DFT results

We ran r2SCAN meta-GGA on O vacancy with 2 added H atoms near the amorphous Al₂O₃/amorphous SiO₂ interface (0.6 Å into the a-Al₂O₃ from interface 1) (remark: one site in one model; a metastable level in HSE06; includes a wider rearrangement of the stack; the same calculation in HSE06 missed its lab check) and found that its transition level above valence band of amorphous Al2O3 (+2/+1) is 3.86 eV and its transition level above valence band of amorphous Al2O3 (+1/0) is 0.39 eV.